According to DFT (r2SCAN), Cu<sub>3</sub>NiS<sub>4</sub> (I-42m) has a mean spins with what they induce (Ni) of 1.48 μB.